First-principles data

[r²SCAN with spin–orbit coupling] rubidium hexachloroplumbate(IV) in Fm-3m, cubic, mobile holes (h⁺): highest power factor over relaxation time (300 K) = 24 ×10¹⁰ W/(m K² s), highest power factor over relaxation time (600 K) = 37 ×10¹⁰ W/(m K² s), highest power factor over relaxation time (900 K) = 42 ×10¹⁰ W/(m K² s)